Formula; Symmetry; System; Method; Result
LiBiO3; R-3c; (11-20) surface, 5.5 Å film; PBE; γ_surf 0.89 J m-2
YLaGeI2; R3m, #160; -; PBE+D3(BJ); "GH 15.82 GPa; polycrystalline Young's modulus (Hill) 39.49 GPa; second-order elastic constant C11 64.59 GPa; second-order elastic constant C12 17.78 GPa; second-order elastic constant C13 12.28 GPa"